When a pair made of an interstitial H atom and an interstitial F atom (H(i)–F(i)) in baddeleyite (zirconia) (charge -1, spin 1/2, about C1 symmetry, nucleus: Zr with 7 O at 2.05 to 2.28 Å, 5.74 Å from the atom with the most spin) is calculated with PBEsol on HSE06 geometries (remark: hardly checked against measurements for such a metal; this charge is never the stable one; the orbital term is left out, and may be large; the isotropic part lacks core polarization), the ⁹¹Zr dipolar hyperfine term T (A∥ = a_iso + 2T) is 0.45 MHz.